DFT results

We ran r2SCAN meta-GGA on the (110) surface of Ti2FeCoSb2 (space group I-42d) (4.1 Å film) and found that its net moment is 0.17 μB per atom.

When substitutional Sb on the S site (Sb$_{S}$) (site 1 of 3) in hexagonal gallium(III) sulfide (1 in 18) is calculated with r2SCAN+D4 (remark: doubtful: the moment doesn't fit the electron count, so bands are partly filled on this k-mesh), the net spin moment of the cell is 0.875 μB and the largest spin moment on one atom is 0.241 μB.

When substitutional Ge on the Al site (Ge$_{Al}$) in InGa$_{2}$AlAs$_{4}$ (space group Pm) (1 in 4) is calculated with r2SCAN meta-GGA, the lattice constant a is 7.104 Å, the lattice constant b is 4.083 Å, the lattice constant c is 7.123 Å, the mean distance from the doped site to its 4 nearest neighbours is 2.512 Å and the change in volume per atom is 1.020 %.

We ran HSE06 hybrid DFT on CoCuSn$_{6}$(10$\bar{1}$0) surface (space group R$\bar{3}$) (7.0 Å film) (remark: doubtful: it includes the strain energy of another functional's geometry) and found that its surface energy is 0.28 J/m².

We ran DFT (PBEsol) on Zr2RhNi6 (space group C2/m) and found that its lowest optical phonon at the zone centre (negative if imaginary) is 62.01 cm⁻¹.

When substitutional Bi on the Hg site (Bi$_{Hg}$) (site 2 of 3) in Hg$_{3}$Zn$_{2}$Se$_{5}$ (space group Cm) (1 in 9) is calculated with HSE06 hybrid DFT, the theoretical widest gap near the Fermi level is 1.012 eV and the theoretical gap between filled and empty levels is 0.000 eV.

We ran HSE06 hybrid DFT on a F-for-O substitution in RuLaBa2O6 (space group #148) (substitution level 1/18) (remark: not the ground state; doubtful) and found that its theoretical widest gap near the Fermi level is 0.660 eV.

When Be$_{3}$HgTe$_{4}$ (space group P$\bar{4}$3m) is calculated with LMBJ, the hole mass (harmonic mean over directions) is 0.306 m_e.

We ran HSE06 hybrid DFT on a neutral Zn-site vacancy (V$_{Zn}$) (next to 2 Rh and 8 Zn) in LaRhZn$_{11}$ (space group P$\bar{1}$) (26-atom cell, from the pure elements) (remark: doubtful: it includes the strain energy of another functional's geometry) and found that its defect formation energy is 1.41 eV.

We ran r2SCAN meta-GGA on a slab model of the (100) surface of Ru$_{2}$Co$_{3}$ (about 11 Å thick ({211} on the underlying cubic axes), with Cu for the outermost Ru) and found that its density of states within about 0.2 eV of the Fermi level is 1.013 states/eV per atom, its spin polarisation near the Fermi level is -25.46 % and its largest spin moment on one atom is 1.964 μB.

When a neutral Cd-site vacancy (V$_{Cd}$) (site 1 of 2) in Cd$_{2}$HgZn$_{3}$Te$_{6}$ (space group Pm) (24-atom cell) is calculated with r2SCAN meta-GGA, the mean outward shift of the defect site's first shell of neighbours is -0.201 Å and the largest shift of a host atom is 0.243 Å.

When a neutral Hf-site vacancy (V$_{Hf}$) (site 2 of 2) in Hf$_{4}$C$_{2}$SiGe (space group P$\bar{6}$m2) (32-atom cell) is calculated with HSE06 hybrid DFT, the density of states within about 0.4 eV of the Fermi level is 0.241 states/eV per atom.

When Y6Ir3CoNi2Zn3 (space group Imm2) is calculated with SOGGA (remark: doubtful: it includes the strain energy of another functional's geometry), the energy of mixing from Y2IrCoZn and Y2IrNiZn in the Imm2 structure is -0.251 meV/atom.

We ran r2SCAN meta-GGA on Sc$_{6}$PtS$_{2}$ (space group P$\bar{6}$2m) and found that its energy of formation is -1.13 eV per atom.

We ran HSE12 on substitutional In on the Ge site (In$_{Ge}$) (5-fold site) in Ba$_{2}$MgAu$_{4}$Ge$_{3}$ (space group C222) (1 in 9) and found that its density of states within about 0.4 eV of the Fermi level is 0.339 states/eV per atom.

When Cd5S4Se (space group I-4) is calculated with DFT (PBEsol), the bulk modulus is 59 GPa.

When Ge$_{2}$SeTe (space group Pmc2$_{1}$) is calculated with rev-vdW-DF2, the energy of formation is -0.14 eV per atom.

When a sheet of PdSnSe4 (space group C2/m) (1 layer) is calculated with DFT-LDA, the electron affinity is 5.32 eV.

We ran HSE06 hybrid DFT on Rh$_{2}$Pt(100) surface (space group Pnma) (10.8 Å film) and found that its density of states within about 0.2 eV of the Fermi level is 0.879 states/eV per atom.

We ran r2SCAN meta-GGA on substitutional Sn on the Ga site (Sn$_{Ga}$) (site 1 of 3) in Ga$_{3}$Al$_{3}$AsSb$_{5}$ (space group Pm) (1 in 6) (remark: doubtful) and found that its substitution energy is 1.11 eV.

When substitutional Se on the B site (Se$_{B}$) in Mg$_{3}$BN$_{3}$ (magnesium boron nitride) (space group P6$_{3}$/mmc) (25% Se) is calculated with B3LYP, the theoretical gap between filled and empty levels is 0.000 eV.

When TaNbMoMn(110) surface (space group P4mm) (8.8 Å film) is calculated with HISS (remark: doubtful: it includes the strain energy of another functional's geometry), the surface energy is 3.21 J/m².

We ran rVV10 on Hf$_{2}$VTe$_{6}$ (space group C2/m) and found that its density is 7.251 g/cm³, its mean distance to the nearest neighbour is 2.847 Å, its lattice constant a is 15.04 Å, its lattice constant b is 3.919 Å, its lattice constant c is 9.577 Å and its β of the conventional cell is 107.8 °.

When substitutional Sn on the As site (Sn$_{As}$) in Sr$_{4}$As$_{2}$Te (space group I4$_{1}$/amd) (1 in 8) is calculated with MS0 (remark: doubtful: it includes the strain energy of another functional's geometry), the substitution energy is 2.59 eV.